Calculated properties

KFeI4 (P-4) by PBEsol+U => largest spin moment on one atom 3.812 μB
TlCoF6 (R-3) by r2SCAN+rVV10 => largest spin moment on one atom 3.190 μB
CaCrOS (Cmc21) by HISS => largest spin moment on one atom 3.095 μB
Ca2ScRuO6 (Fm-3m) by r2SCAN (remark: not the ground state) => largest spin moment on one atom 1.757 μB
CdAg2VS4 (I-4) by HSE06 => largest spin moment on one atom 1.003 μB
CaFeS2O8 (C2/m) by AM05 => largest spin moment on one atom 3.339 μB
WTiS3Te (P3m1) by HSE03 => largest spin moment on one atom 0.054 μB
KFe2IO6 (R3) by LDA+U => largest spin moment on one atom 4.077 μB
MnTa2O6 (C2/m), lattice fixed to that of MnV2O6 by r2SCAN => largest spin moment on one atom 4.223 μB
MoTlOCl4 (C2), -0.75% biaxial strain parallel to (100) by vdW-DF-C09 => largest spin moment on one atom 0.737 μB, energy relative to the unstrained cell 0.467 meV/atom, mean in-plane stress, positive in tension -0.443 GPa
VHf2S3Se3 (P3m1) by HSE06 => largest spin moment on one atom 1.390 μB
La2FeAlO6 (I4/m), -1.5% biaxial strain parallel to (001) by r2SCAN (remark: not the ground state) => largest spin moment on one atom 4.024 μB, mean in-plane stress, positive in tension -5.233 GPa